Calculated properties

Compound, Symmetry, Case, Functional, Remark, Result
Ga6MnNi5, Immm, -2% biaxial strain in the (001) plane, DFT (r2SCAN), not the ground state; doubtful: it relaxed to a cell whose proportions differ from the given one's by over 8%, magnetization M 0.29 Bohr magnetons per atom
Hf3Mn2Si4, C2/m, -, PET-OMat-S (machine-learned potential), -, ΔH_f -0.65 eV atom⁻¹
ordered ScTe0.5Se0.5, P4/mmm, -, DFT (PBEsol), -, elastic-constant Debye temperature T_D 295.6 K
CoPd3Ti8, P4/mmm, +3% biaxial strain in the (110) plane, SCAN+rVV10, -, electronic density of states near the Fermi level (within about 0.4 eV) 0.751 states/eV per atom; near-E_F spin polarization 1.80 %; maximum site-projected spin moment 1.276 μ_B
Bi3SbS3, P21/m, -, WC, -, calculated lowest direct bandgap 0.697 eV
GaNiTa, Cmcm, -2% biaxial strain in the (010) plane, DFT (r2SCAN), -, cell length a 3.888 Å; b-axis lattice constant 11.22 Å; unit-cell edge length c 3.841 Å; theoretical density 12.26 g cm⁻³; mean NN distance 2.510 Å; shortest Ta–X distance (X in the first shell) 2.575 Å
BrHILu, P3m1, -, TASK, -, calculated lowest direct bandgap 4.451 eV
F, R-3m, at 4 GPa, rVV10, doubtful: two programs disagree under rVV10, electron band mass 1.19 m₀
CsTaAs2O8, C2/m, +0.5% biaxial strain in the (010) plane, DFT (PBEsol), -, volume per atom 18.2 A^3/atom
BeHgSe3Zn, Cm, -, hybrid DFT (HSE06), -, ⟨d⟩ from the Zn site to its 4 NNs 2.463 Å
Ag2CaS2, P-3m1, at 5 GPa, hybrid DFT (HSE06), -, calculated lowest direct bandgap 1.990 eV; hole effective mass (harmonic mean over directions) 0.465 m₀; median optical transition energy 6.779 eV
HfTiTe4, P2/c, -, PET-OMat-S (machine-learned potential), doubtful: it includes the strain energy of another functional's geometry, ΔH_f -0.75 eV atom⁻¹
SnPb2Si13, P-42m, +1.2% biaxial strain in the (001) plane, PET-MAD-S 1.6 (machine-learned potential), -, E(ε) − E(0) 2.404 meV per atom; mean in-plane stress (negative in compression) 1.375 GPa
C2InOTi4, P-6m2, -, DFT (PBEsol), -, lowest Γ-point phonon frequency excluding acoustic modes (imaginary reported as negative) 82.66 1/cm
C4Se6, P21/c, -, DFT (LDA), -, hole effective mass (harmonic mean over directions) 1.199 m₀
Al6CaMn, P4/mmm, -, hybrid DFT (HSE06), -, calculated bandgap energy 0.00 eV